Simulation summary

PBEsol run on LaSr2BaO4 (Cm, #8) finished: heat of formation = -2.8 eV per atom